Ni$_3$Ru$_2$Al$_6$ in Immm, (123)-oriented surface, spin polarisation off by r2SCAN → E$_{surf}$ 2.0 J m-2
WPt$_3$ in Cm, (20$\bar{1}$)-oriented surface by r2SCAN → E$_{surf}$ 2.5 J m-2
CsAlS2 in C2/c, (010) surface by r2SCAN → E$_{surf}$ 0.1 J m-2
CaPoO3 in Pnma, (110) surface by r2SCAN → E$_{surf}$ 0.7 J m-2
PaOI$_3$ in C2/m, (30$\bar{2}$)-oriented surface by r2SCAN+rVV10 → E$_{surf}$ 0.1 J m-2
NbMnCo in Imma, (010)-oriented surface by r2SCAN → E$_{surf}$ 2.5 J m-2
MgSe$_2$ in Pnnm, (010)-oriented surface by r2SCAN → E$_{surf}$ 0.4 J m-2
Ta$_6$CN$_2$ in P$\bar{3}$1m, (21$\bar{3}$1)-oriented surface by r2SCAN → E$_{surf}$ 3.0 J m-2